Calculated properties

Ag2 Au1 Ge1 (space group F-43m), with the lattice vectors of Li2AuGe
functional: r2SCAN
density of states within about 0.2 eV of the Fermi level: 0.223 states/eV per atom
mean Fermi velocity: 9.739 10⁵ m/s

Ti3Sb (space group P63/mmc)
functional: LDA (VWN)
density of states within about 0.2 eV of the Fermi level: 1.433 states/eV per atom

Cu1 Ga1 Ti2 (space group I4/mmm)
functional: PBEsol
density of states within about 0.2 eV of the Fermi level: 1.081 states/eV per atom
mean Fermi velocity: 3.187 10⁵ m/s
shear modulus (Hill average): 42.48 GPa
Young's modulus (Hill average): 115.5 GPa
elastic constant C11: 185.3 GPa
elastic constant C12: 90.51 GPa

rhombohedral Sb (space group R-3m), P = 2 GPa
functional: PBE
remark: doubtful
density of states within about 0.2 eV of the Fermi level: 0.081 states/eV per atom

rock-salt ScN, uniaxially strained by +2% along [001]
functional: PBEsol
density of states within about 0.2 eV of the Fermi level: 0.028 states/eV per atom
energy relative to the unstrained cell: 4.912 meV/atom
uniaxial stress, positive in tension: 6.807 GPa

Al2 In1 P2 Sb1 (space group P3m1), with the lattice vectors of InAl2P2As
functional: LDA
density of states within about 0.2 eV of the Fermi level: 0.160 states/eV per atom

NbW2 (space group I4/mmm)
functional: LDA
density of states within about 0.2 eV of the Fermi level: 0.389 states/eV per atom
mean Fermi velocity: 8.534 10⁵ m/s
Drude plasma energy (mean over directions): 7.313 eV
Drude plasma energy (in the basal plane): 7.525 eV
Drude plasma energy (along c): 6.870 eV
resistivity times mean free path, ρλ (mean over directions): 8.967 10⁻¹⁶ Ω m²

Mo (space group Im-3m), at 7.5 GPa
functional: vdW-DF-C09
density of states within about 0.2 eV of the Fermi level: 0.619 states/eV per atom
mean Fermi velocity: 8.164 10⁵ m/s

NiAs-type ScTe, uniaxially strained by +1.2% along [0001]
functional: PBE
density of states within about 0.2 eV of the Fermi level: 0.822 states/eV per atom
mean Fermi velocity: 3.258 10⁵ m/s
energy relative to the unstrained cell: 0.570 meV/atom
uniaxial stress, positive in tension: 0.554 GPa

hexagonal MoP, P = 16 GPa
functional: PBEsol
density of states within about 0.2 eV of the Fermi level: 0.339 states/eV per atom
mean Fermi velocity: 6.965 10⁵ m/s
Drude plasma energy (mean over directions): 5.910 eV
Drude plasma energy (in the basal plane): 5.585 eV
Drude plasma energy (along c): 6.511 eV
resistivity times mean free path, ρλ (mean over directions): 10.61 10⁻¹⁶ Ω m²

fluorite-type PtGa2 (space group Fm-3m), -3% equibiaxial strain in (110)
functional: r2SCAN
density of states within about 0.2 eV of the Fermi level: 0.348 states/eV per atom
mean Fermi velocity: 11.28 10⁵ m/s
mean in-plane stress, positive in tension: -5.229 GPa

alpha-Sn (space group Fd-3m), +2.25% biaxial strain in the (110) plane
functional: r2SCAN
density of states within about 0.2 eV of the Fermi level: 0.051 states/eV per atom
energy relative to the unstrained cell: 9.348 meV/atom
mean in-plane stress, positive in tension: 1.826 GPa